1. C_i near the SiO2/4H-SiC interface on the polar c-plane faces, 1.0 Å into the amorphous SiO2 from interface 1, the Si face, (0001), of 4H-SiC against SiO2, bonded to 1 H + 1 O + 1 Si at charge +2, bonded to 1 O + 3 Si at charge -2: hybrid DFT (HSE06) (remark: one site in one model; one charge is only metastable; the defect moves or rebonds away from this site; this method missed its lab check) +1/0 CTL referenced to the 4H-SiC VBM -0.12 eV, +1/0 charge-transition level with respect to the 4H-SiC CBM, positive below it 3.25 eV, Fermi level above the amorphous SiO2 VBM at which charge states +1 and 0 have equal formation energy 2.10 eV, trap level (+1/0) below EC of a-SiO2 5.37 eV, 0/-2 CTL referenced to the 4H-SiC VBM 4.01 eV, 0/-2 charge-transition level with respect to the 4H-SiC CBM, positive below it -0.88 eV